Simulation summary

Ta4NbW (C2/m), ε_biax = +1.6% in the (010) plane
functional: LDA
density of states within about 0.2 eV of the Fermi level: 1.196 states/eV per atom

Y4AgIn (P4/mmm)
functional: GGA-PBEsol
resistivity times mean free path, ρλ (in the basal plane): 15.88 10⁻¹⁶ Ω m²
resistivity times mean free path, ρλ (along c): 64.80 10⁻¹⁶ Ω m²
Poisson's ratio (Hill average): 0.279
longitudinal speed of sound in a polycrystal: 3.977 km/s
transverse speed of sound in a polycrystal: 2.201 km/s
elastic Debye temperature: 243.7 K

TaVTi4Ga2 (I4/mmm), ε_biax = +2% in the (001) plane
functional: HSE
remark: doubtful; without LO-TO splitting
highest zone-center phonon frequency: 290 cm-1

TiMo2Ga (P4/mmm)
functional: HSE
density of states within about 0.2 eV of the Fermi level: 0.424 states/eV per atom

In2GaP2Sb (Cm)
functional: GGA-PBEsol
remark: without LO-TO splitting
highest zone-center phonon frequency: 343 cm-1

3R-Lu2CCl2
functional: HSE06+D3(BJ)
calculated band gap: 1.68 eV

La3P2O (Immm)
functional: r²SCAN
remark: without LO-TO splitting
highest zone-center phonon frequency: 287 cm-1

ordered AlP0.5Sb0.5 (R3m)
functional: PET-OMAD-S+D3(BJ) (machine-learned potential)
volume: 23.7 Å³/atom